Computed values

According to a collision-limit estimate on ωB97M(2)//PBE0-D3(BJ), the gas-phase reaction [Y(NEtMe)3]2 → 2 Y(NEtMe)3 (remark: not checked against measurements) has a log10 of an upper bound on the high-pressure rate constant in s⁻¹ (200 °C) of -7.5, a log10 of an upper bound on the high-pressure rate constant in s⁻¹ (300 °C) of -2.8 and a log10 of an upper bound on the high-pressure rate constant in s⁻¹ (400 °C) of 0.6. According to ωB97M-V/SMD//B3LYP-D4, the first transition state in the aqueous cleavage of the Ga-O bond of Ga(OH)2(H2O)-OSn(OH)3 (a cluster model of an oxide of In, Ga, Zn or Sn, such as IGZO or ITO) by F⁻ (3 further explicit waters, etchant at 1 mol/L, a path on which the metal first binds the new group; at this point: Ga-F forms and H transfer) has a Ga-O Wiberg bond order (bond to the leaving group) of 0.45, an intrinsic atomic orbital charge on the central Ga of 1.33 e, an intrinsic atomic orbital charge on the leaving O of -0.84 e and a Ga-F Wiberg bond order (forming bond) of 0.15.